First-principles data

r2SCAN on HSE06 geometries run on 4H-SiC, substitutional F impurity at the C site neighboring a vacant Si site, 4H polytype, charge -2, spin 1/2, on the hexagonal site of Si and the quasi-cubic site of C, about C1 symmetry, nucleus: C with 3 Si at 1.83 to 1.84 Å, with the most spin finished: net spin on the atom (in its Voronoi cell) = 0.669 electrons
r2SCAN on HSE06 geometries run on GaAs, vacant As site neighboring a vacant Ga site, charge +1, spin 1/2, about Cs symmetry, nucleus: Ga with 4 As at 2.45 to 2.47 Å, 2.45 Å from the atom with the most spin (remark: sensitive to the k-mesh) finished: net spin on the atom (in its Voronoi cell) = 0.007 electrons
DD-PBE0 on HSE06 geometries run on Si, substitutional Fe impurity, charge -1, spin 5/2, about Td symmetry, nucleus: Si with 4 Si at 2.34 to 2.36 Å, 3.86 Å from the atom with the most spin, mean of 12 alike finished: net spin on the atom (in its Voronoi cell) = 0.032 electrons
DD-PBE0 on HSE06 geometries run on sinoite (Si₂N₂O), substitutional Al impurity at the Si site neighboring a vacant N site, charge -1, spin 1/2, about C1 symmetry, nucleus: Si with 1 O at 1.65 Å and 2 N at 1.74 to 1.76 Å, with the most spin finished: net spin on the atom (in its Voronoi cell) = 0.317 electrons